First-principles data

Ca on Hf's site next to S on O's site in monoclinic HfO2 (P21/c) was studied in PBE0 (remark: Ca_Hf–S_O(+4) may not be converged; the host may rearrange around Ca_Hf(0)), where its binding energy (positive if they attract) (Ca_Hf(0) + S_O(+4) → Ca_Hf–S_O(+4)) equals 3.11 eV.